[r²SCAN+rVV10] bare (111)-oriented aluminum surface, surface Al atom (bonded to 6 Al, and to Br of the adsorbate; 0.3 Å above the adsorbate-free surface's top heavy atom) beside reacted HBr (split into Br (on Al) and H (on Al)), coverage 0.91 per nm² (remark: other products may be lower): shortest bond length Al-Al = 2.84 Å, longest bond length Al-Al = 2.86 Å, bond length Al-Br (to the adsorbate) = 2.37 Å